Computed values

Si(111) surface with each topmost Si atom bonded to one H atom, etch step (*Si)GeF3 + H2O(g) → *SiH + GeF3(OH)(g) (H2O breaking the last Ge-Si back bond), 1.15 nm² surface cell
functional: transition-state theory on rev-vdW-DF2//r2SCAN+rVV10
remark: r2SCAN+rVV10 missed its lab check on barriers
log10 of the rate of passage through the TS in s⁻¹ per free site from the gas-phase reactant at 1 Torr and 25 °C: -28.2
log10 of the rate of passage through the TS in s⁻¹ per free site from the gas-phase reactant at 1 Torr and 250 °C: -15.2
log10 of the rate of passage through the TS in s⁻¹ per free site from the gas-phase reactant at 1 Torr and 600 °C: -8.1
log10 of the elementary-step rate constant in s⁻¹ from the adsorbed state at T = 25 °C: -21.7
log10 of the elementary-step rate constant in s⁻¹ from the adsorbed state at T = 250 °C: -7.2

hydroxylated α-cristobalite SiO2(101) with 4.9 single silanols per nm², reaction O-H* + Si2Cl6 → O-Si(SiCl3)Cl2* + HCl (first ligand exchange; SiCl3 = trichlorosilyl), 1.63 nm² surface cell
functional: transition-state theory on rev-vdW-DF2//r2SCAN+rVV10
remark: r2SCAN+rVV10 missed its lab check on barriers
log rate (base 10, s⁻¹ per free site) with the gas at 1 Torr as the initial state, at 100 °C: -4.1
log rate (base 10, s⁻¹ per free site) with the gas at 1 Torr as the initial state, at 200 °C: -3.4
log rate (base 10, s⁻¹ per free site) with the gas at 1 Torr as the initial state, at 300 °C: -2.9
log rate (base 10, s⁻¹ per free site) with the gas at 1 Torr as the initial state, at 400 °C: -2.6
log10 k_ads→TS (k in s⁻¹) at 100 °C: 2.8
log10 k_ads→TS (k in s⁻¹) at 200 °C: 4.6

fluorinated wurtzite ZnO(10-10), with 11.9 F per nm², ligand transfer F* + SiBr4 → Br* + SiFBr3, which hands Br to a top Zn atom (originally bonded to 4 F and 1 O), 1.34 nm² cell
functional: transition-state theory on rev-vdW-DF2//r2SCAN+rVV10
remark: r2SCAN+rVV10 missed its lab check on barriers; the surface is metastable, as it has a lower form
lg(r/s⁻¹) per free surface site at 150 °C, starting from the gas at a pressure of 1 Torr: -0.8
lg(r/s⁻¹) per free surface site at 250 °C, starting from the gas at a pressure of 1 Torr: -0.6
lg(r/s⁻¹) per free surface site at 350 °C, starting from the gas at a pressure of 1 Torr: -0.4
log10 k_ads→TS (s⁻¹) at 150 °C, adsorbed state as reactant: 6.8
log10 k_ads→TS (s⁻¹) at 250 °C, adsorbed state as reactant: 7.9
log10 k_ads→TS (s⁻¹) at 350 °C, adsorbed state as reactant: 8.5

β-Si3N4(0001) with 6.0 NH2 and 6.0 NH per nm², etch step (*N)2(*NH)SiF + H2O(g) → (*N)2SiF(OH)···*NH2 (H2O adding across the Si-N back bond (to *NH); biaxially strained by -4%), 1.38 nm² cell
functional: transition-state theory on rev-vdW-DF2//r2SCAN+rVV10
remark: r2SCAN+rVV10 missed its lab check on barriers
log10 of the rate of passage through the TS in s⁻¹ per free site from the gas-phase reactant at 1 Torr and 25 °C: -22.1
log10 of the rate of passage through the TS in s⁻¹ per free site from the gas-phase reactant at 1 Torr and 250 °C: -12.0
log10 of the rate of passage through the TS in s⁻¹ per free site from the gas-phase reactant at 1 Torr and 600 °C: -6.5
log10 of the elementary-step rate constant in s⁻¹ from the adsorbed state at T = 25 °C: -18.6
log10 of the elementary-step rate constant in s⁻¹ from the adsorbed state at T = 250 °C: -5.9
log10 of the elementary-step rate constant in s⁻¹ from the adsorbed state at T = 600 °C: 0.8

chlorine-passivated Si0.5Ge0.5(100)-2×1 surface with a single Cl bonded to every dimer atom, etch step (*Ge)(*Si)GeCl2 + HCl(g) → (*Si)GeCl3 + *GeH (HCl breaking the Ge-Ge back bond; once the site has reacted with 1 HCl), at the Ge that starts bonded to Cl at 2.17, Cl at 2.18, Si at 2.41 and Ge at 2.45 Å, whose 2.45 Å bond breaks, 1.22 nm² cell
functional: transition-state theory on rev-vdW-DF2//r2SCAN+rVV10
remark: r2SCAN+rVV10 missed its lab check on barriers; includes the strain of a crowded layer; one random arrangement of the alloy
log10 of the rate of passage through the TS in s⁻¹ per free site from the gas-phase reactant at 1 Torr and 25 °C: -20.4
log10 of the rate of passage through the TS in s⁻¹ per free site from the gas-phase reactant at 1 Torr and 250 °C: -10.6
log10 of the rate of passage through the TS in s⁻¹ per free site from the gas-phase reactant at 1 Torr and 600 °C: -5.2
log10 of the elementary-step rate constant in s⁻¹ from the adsorbed state at T = 25 °C: -14.2
log10 of the elementary-step rate constant in s⁻¹ from the adsorbed state at T = 250 °C: -3.4

hydroxylated monoclinic HfO2(001), with 7.6 bridging OH per nm², reaction O-H* + WF6 → O-WF5* + HF (first ligand exchange), 1.06 nm² cell
functional: transition-state theory on r2SCAN+rVV10
remark: this method missed its lab check on barriers; a barrierless path may exist; other bonds change too; the saddle may be that of another motion
lg(r/s⁻¹) per vacant site for reaction from the gas phase at 400 °C and 1 Torr: 3.6
log10 of the rate constant of crossing the barrier in s⁻¹ (from an intermediate, 100 °C): -0.3
log10 of the rate constant of crossing the barrier in s⁻¹ (from an intermediate, 200 °C): 2.4
log10 of the rate constant of crossing the barrier in s⁻¹ (from an intermediate, 300 °C): 4.2
log10 of the rate constant of crossing the barrier in s⁻¹ (from an intermediate, 400 °C): 5.5

H-covered, 2×2-reconstructed GaP(001) surface, reaction PH3(g) + H* → PH2* + H2(g) (exchange with a surface group; the molecule's H atom bonds to the surface group's H atom, and the rest of the molecule stays on the surface) at a surface P atom, one H per dimer, 1.18 nm² cell
functional: transition-state theory on rev-vdW-DF2//r2SCAN+rVV10
remark: not checked against measurements
log rate (base 10, s⁻¹ per free site) with the gas at 1 Torr as the initial state, at 400 °C: -9.0
log rate (base 10, s⁻¹ per free site) with the gas at 1 Torr as the initial state, at 550 °C: -6.9
log rate (base 10, s⁻¹ per free site) with the gas at 1 Torr as the initial state, at 700 °C: -5.4
log10 k_ads→TS (k in s⁻¹) at 400 °C: -1.5
log10 k_ads→TS (k in s⁻¹) at 550 °C: 0.8

H-terminated Si0.75Ge0.25(001)-(2×1) apart from the reaction site, pseudomorphically strained to Si (−1.0%), reaction SiHCl3(g) → SiHCl2* + Cl* (dissociative adsorption) at the two atoms of one dimer (bare Si and bare Si), 2.36 nm² surface cell
functional: transition-state theory on RPBE//r2SCAN+rVV10
remark: r2SCAN+rVV10 missed its lab check on barriers; one random arrangement of the alloy
log rate (base 10, s⁻¹ per free site) with the gas at 1 Torr as the initial state, at 400 °C: -3.0
log rate (base 10, s⁻¹ per free site) with the gas at 1 Torr as the initial state, at 600 °C: -2.0
log rate (base 10, s⁻¹ per free site) with the gas at 1 Torr as the initial state, at 800 °C: -1.3
log rate (base 10, s⁻¹ per free site) with the gas at 1 Torr as the initial state, at 1000 °C: -0.8

six-coordinate site of α-AlF3(01-12), ligand transfer F* + CCl4 → Cl* + CFCl3, which hands Cl to a top Al atom (originally bonded to 6 F), 1.92 nm² surface cell
functional: transition-state theory on HSE06-D3(BJ)//r2SCAN+rVV10
remark: r2SCAN+rVV10 missed its lab check on barriers; a higher saddle may lie on the way; the barrier may be largely the molecule's release from another site; the saddle may be that of another motion
lg(r/s⁻¹) per free surface site at 150 °C, starting from the gas at a pressure of 1 Torr: -2.9
lg(r/s⁻¹) per free surface site at 250 °C, starting from the gas at a pressure of 1 Torr: -2.0
lg(r/s⁻¹) per free surface site at 350 °C, starting from the gas at a pressure of 1 Torr: -1.4
log10 k_ads→TS (s⁻¹) at 150 °C, adsorbed state as reactant: 2.6
log10 k_ads→TS (s⁻¹) at 250 °C, adsorbed state as reactant: 4.6
log10 k_ads→TS (s⁻¹) at 350 °C, adsorbed state as reactant: 5.9

bare Ge(111), with adatoms and rest atoms (2×2), etch step NF3(g) → F (on 1 Ge) + NF2 (near the surface, with no covalent bond to it) (NF3 breaking its N-F bond), 1.66 nm² surface cell
functional: transition-state theory on RPBE//r2SCAN+rVV10
remark: not checked against measurements; the path was followed in a higher electronic state
lg(r/s⁻¹) per free surface site at 25 °C, starting from the gas at a pressure of 1 Torr: -3.2
lg(r/s⁻¹) per free surface site at 250 °C, starting from the gas at a pressure of 1 Torr: -0.6
lg(r/s⁻¹) per free surface site at 600 °C, starting from the gas at a pressure of 1 Torr: 1.0

amorphous InGaZnO4 with 6.9 OH per nm², reaction O-Sn(iPr)(NMe2)2* + H2O → O-Sn(iPr)(NMe2)(OH)* + HNMe2 (co-reactant's ligand exchange; following O-H* + Sn(iPr)(NMe2)3 → O-Sn(iPr)(NMe2)2* + HNMe2; the grafted Sn is bonded to two O of the surface), 1.16 nm² cell
functional: transition-state theory on HSE06-D3(BJ)//r2SCAN+rVV10
remark: r2SCAN+rVV10 missed its lab check on barriers; one patch of a glass that a learned potential made
log rate (base 10, s⁻¹ per free site) with the gas at 1 Torr as the initial state, at 100 °C: 2.3
log rate (base 10, s⁻¹ per free site) with the gas at 1 Torr as the initial state, at 200 °C: 2.3
log rate (base 10, s⁻¹ per free site) with the gas at 1 Torr as the initial state, at 300 °C: 2.3
log rate (base 10, s⁻¹ per free site) with the gas at 1 Torr as the initial state, at 400 °C: 2.3
log10 k_ads→TS (k in s⁻¹) at 100 °C: 2.7
log10 k_ads→TS (k in s⁻¹) at 200 °C: 4.9

bare MgO(100), etch step SOCl2(g) → Cl (on 1 Mg) + SOCl (on 2 Mg and 1 O) (SOCl2 breaking its S-Cl bond), 1.41 nm² cell
functional: transition-state theory on RPBE//r2SCAN+rVV10
remark: not checked against measurements; a lower path may exist
log10 of the rate of passage through the TS in s⁻¹ per free site from the gas-phase reactant at 1 Torr and 25 °C: -15.1
log10 of the rate of passage through the TS in s⁻¹ per free site from the gas-phase reactant at 1 Torr and 250 °C: -8.5
log10 of the rate of passage through the TS in s⁻¹ per free site from the gas-phase reactant at 1 Torr and 600 °C: -4.7

2×1-reconstructed clean Si(001), reaction SiH4(g) → SiH3* + H* (dissociative adsorption; SiH3 goes to the As atom and H to the Si atom) at the two atoms of one dimer (bare Si and bare As), 2.36 nm² surface cell
functional: transition-state theory on r2SCAN+rVV10
remark: this method missed its lab check on barriers
log rate (base 10, s⁻¹ per free site) with the gas at 1 Torr as the initial state, at 400 °C: 0.5
log rate (base 10, s⁻¹ per free site) with the gas at 1 Torr as the initial state, at 600 °C: 1.2
log rate (base 10, s⁻¹ per free site) with the gas at 1 Torr as the initial state, at 800 °C: 1.6
log rate (base 10, s⁻¹ per free site) with the gas at 1 Torr as the initial state, at 1000 °C: 2.0

fluorinated monoclinic ZrO2(-111), with 18.0 F per nm², ligand transfer F* + AlCl(CH3)2 → CH3* + AlFCl(CH3), which hands CH3 to a top Zr atom (originally bonded to 5 F and 3 O), 1.33 nm² cell
functional: transition-state theory on r2SCAN+rVV10
remark: this method missed its lab check on barriers; a higher saddle may lie on the way; a lower path may exist; the barrier may be largely the molecule's release from another site; the products lie above the transition state; the starting site has a lower form; the surface is metastable, as it has a lower form
lg(r/s⁻¹) per free surface site at 350 °C, starting from the gas at a pressure of 1 Torr: -0.4
log10 k_ads→TS (s⁻¹) at 150 °C, adsorbed state as reactant: -3.3
log10 k_ads→TS (s⁻¹) at 250 °C, adsorbed state as reactant: -0.4
log10 k_ads→TS (s⁻¹) at 350 °C, adsorbed state as reactant: 1.5